First-principles data

Task: estimate the r2SCAN result for a neutral N vacancy in HfTiN in Pmn21.
Answer: change of the net moment by a vacancy 0.00 μB

Task: estimate the r2SCAN result for the (121) surface plane of Cr₂Mn₂SiB₄ in Immm.
Answer: work function 4.86 eV